We ran ωB97X-D3(BJ) on SnHCl3 + BH3 → SnH2Cl2 + BH2Cl (gas-phase ligand exchange) and found that its d(Sn–H) of the new bond in the first product is 1.69 Å, its Mayer bond order (MBO) of the newly formed Sn–H bond in the first product is 0.93 and its charge on Sn in the first product from Hirshfeld population analysis is 0.52 e.